Al2O3 (P-31c) by DFT-r2SCAN => effective mass of electrons 0.41 mₑ
Na$_2$Ni$_2$Se$_4$U (P-1, triclinic) by DFT-r2SCAN => Ni spin moment magnitude (with SOC) 0.90 μB, U spin moment magnitude (with SOC) 1.84 μB, total spin magnetic moment with spin-orbit coupling 0.10 μB per formula unit
Ru$_2$GaB$_2$ (No. 139) by DFT-r2SCAN => real permittivity ε′ at 633 nm 16, Im(ε) at 633 nm 8.3
Au$_5$Bi$_2$Sb$_2$ (No. 12) by r2SCAN+rVV10 => principal EFG component V$_{zz}$ at the Bi site 7.28 ×10²¹ V/m², (V$_{xx}$ − V$_{yy}$)/V$_{zz}$ at the Bi site 0.48, size of the Bi NMR quadrupolar coupling C$_Q$ 74.3 MHz, highest nuclear quadrupole resonance frequency of bismuth 12.1 MHz, principal EFG component V$_{zz}$ at the Sb site -12.8 ×10²¹ V/m², (V$_{xx}$ − V$_{yy}$)/V$_{zz}$ at the Sb site 0.24
Sc6Ga2CO (P4/mmm) by DFT-r2SCAN => principal EFG component V$_{zz}$ at the O site -0.34 ×10²¹ V/m², (V$_{xx}$ − V$_{yy}$)/V$_{zz}$ at the O site 0.00, size of the O NMR quadrupolar coupling C$_Q$ 0.211 MHz, highest nuclear quadrupole resonance frequency of oxygen 0.063 MHz
BaAl$_2$Si$_3$O$_4$N$_4$ (No. 36) by DFT-r2SCAN => mean Bader atomic volume of barium 26.7 Å³, mean Bader atomic volume of aluminum 3.5 Å³, mean Bader atomic volume of silicon 3.1 Å³, mean Bader atomic volume of oxygen 17.0 Å³, mean Bader atomic volume of nitrogen 17.8 Å³
BaMn2Fe4O11 (Cc) by r2SCAN+U => convex hull distance ΔE$_{hull}$ 0.0 meV/atom, theoretical density 5.47 g/cm^3
Ni6Sb2P (P-62m) by DFT-r2SCAN => resistivity–mean free path product along the worst axis 12.6 ×10⁻¹⁶ Ω m²